Simulation summary

Q: What does r2SCAN give for rhombohedral Ba$_{2}$Pd$_{3}$Sn [R-3m, no. 166]?
A: The Im ε$_{inter}$ at ħω = 3 eV is 9.2 and the Im ε$_{inter}$ at ħω = 5 eV is 6.7.

Q: What does r2SCAN give for cubic Ti$_{7}$TaC$_{8}$ [Fm-3m, no. 225]?
A: The Im ε$_{inter}$ at ħω = 3 eV is 22 and the Im ε$_{inter}$ at ħω = 5 eV is 11.

Q: What does r2SCAN give for MgNiSn3 [Cmmm]?
A: The Im ε$_{inter}$ at ħω = 0.5 eV is 69, the Im ε$_{inter}$ at ħω = 0.75 eV is 43, the Im ε$_{inter}$ at ħω = 1 eV is 36, the Im ε$_{inter}$ at ħω = 1.25 eV is 33, the Im ε$_{inter}$ at ħω = 1.5 eV is 31 and the Im ε$_{inter}$ at ħω = 2 eV is 24.

Q: What does r2SCAN give for tetragonal Pd$_{2}$TiGe [I4/mmm, no. 139]?
A: The Im ε$_{inter}$ at ħω = 0.5 eV is 38, the Im ε$_{inter}$ at ħω = 0.75 eV is 38, the Im ε$_{inter}$ at ħω = 1 eV is 50, the Im ε$_{inter}$ at ħω = 1.25 eV is 27, the Im ε$_{inter}$ at ħω = 1.5 eV is 27 and the Im ε$_{inter}$ at ħω = 2 eV is 29.

Task: estimate the r2SCAN result for Mg6PtAg5 [Cmmm].
Answer: Im ε$_{inter}$ at ħω = 0.5 eV 60, Im ε$_{inter}$ at ħω = 0.75 eV 29, Im ε$_{inter}$ at ħω = 1 eV 18, Im ε$_{inter}$ at ħω = 1.25 eV 9.6, Im ε$_{inter}$ at ħω = 1.5 eV 9.3 and Im ε$_{inter}$ at ħω = 2 eV 13

Task: estimate the r2SCAN result for monoclinic Y$_{6}$NiSe$_{3}$S$_{2}$ [C2/m, no. 12].
Answer: Im ε$_{inter}$ at ħω = 0.5 eV 45, Im ε$_{inter}$ at ħω = 0.75 eV 29, Im ε$_{inter}$ at ħω = 1 eV 21, Im ε$_{inter}$ at ħω = 1.25 eV 16, Im ε$_{inter}$ at ħω = 1.5 eV 11 and Im ε$_{inter}$ at ħω = 2 eV 6.1

Q: What does r2SCAN give for hexagonal CaRh$_{3}$Sn$_{2}$ [P6mm, no. 183]?
A: The Im ε$_{inter}$ at ħω = 3 eV is 6.7 and the Im ε$_{inter}$ at ħω = 5 eV is 7.6.

Task: estimate the r2SCAN result for monoclinic BaIrSn [P2$_{1}$/c, no. 14].
Answer: Im ε$_{inter}$ at ħω = 0.5 eV 46, Im ε$_{inter}$ at ħω = 0.75 eV 29, Im ε$_{inter}$ at ħω = 1 eV 21, Im ε$_{inter}$ at ħω = 1.25 eV 14, Im ε$_{inter}$ at ħω = 1.5 eV 14 and Im ε$_{inter}$ at ħω = 2 eV 12

Task: estimate the r2SCAN result for cubic ordered Hf$_{0.5}$Zr$_{0.5}$W$_{2}$ [F-43m, no. 216].
Answer: Im ε$_{inter}$ at ħω = 0.5 eV 15, Im ε$_{inter}$ at ħω = 0.75 eV 21, Im ε$_{inter}$ at ħω = 1 eV 29, Im ε$_{inter}$ at ħω = 1.25 eV 30, Im ε$_{inter}$ at ħω = 1.5 eV 32 and Im ε$_{inter}$ at ħω = 2 eV 31

Task: estimate the r2SCAN result for CaYIn2 [P4/mmm].
Answer: Im ε$_{inter}$ at ħω = 0.5 eV 12, Im ε$_{inter}$ at ħω = 0.75 eV 22, Im ε$_{inter}$ at ħω = 1 eV 22, Im ε$_{inter}$ at ħω = 1.25 eV 21, Im ε$_{inter}$ at ħω = 1.5 eV 23 and Im ε$_{inter}$ at ħω = 2 eV 27

Task: estimate the r2SCAN result for cubic Zr$_{6}$Rh$_{7}$Ga$_{16}$ [Fm-3m, no. 225].
Answer: Im ε$_{inter}$ at ħω = 0.5 eV 55, Im ε$_{inter}$ at ħω = 0.75 eV 32, Im ε$_{inter}$ at ħω = 1 eV 31, Im ε$_{inter}$ at ħω = 1.25 eV 25, Im ε$_{inter}$ at ħω = 1.5 eV 21 and Im ε$_{inter}$ at ħω = 2 eV 24

Task: estimate the r2SCAN result for tetragonal FeRhCu [P4/nmm, no. 129].
Answer: Im ε$_{inter}$ at ħω = 3 eV 16 and Im ε$_{inter}$ at ħω = 5 eV 6.4

Task: estimate the r2SCAN result for tetragonal Ca$_{6}$AgIn [I4/mmm, no. 139].
Answer: Im ε$_{inter}$ at ħω = 3 eV 3.8 and Im ε$_{inter}$ at ħω = 5 eV 3.4

Task: estimate the r2SCAN result for orthorhombic SrLaAu$_{2}$ [Amm2, no. 38].
Answer: Im ε$_{inter}$ at ħω = 3 eV 4.9 and Im ε$_{inter}$ at ħω = 5 eV 5.9

Task: estimate the r2SCAN result for hexagonal Ta$_{2}$Co$_{3}$P [P6$_{3}$/mmc, no. 194].
Answer: Im ε$_{inter}$ at ħω = 0.5 eV 80, Im ε$_{inter}$ at ħω = 0.75 eV 59, Im ε$_{inter}$ at ħω = 1 eV 44, Im ε$_{inter}$ at ħω = 1.25 eV 42, Im ε$_{inter}$ at ħω = 1.5 eV 36 and Im ε$_{inter}$ at ħω = 2 eV 21

Task: estimate the r2SCAN result for Ta2V3Ir [P63/mmc].
Answer: Im ε$_{inter}$ at ħω = 3 eV 18 and Im ε$_{inter}$ at ħω = 5 eV 16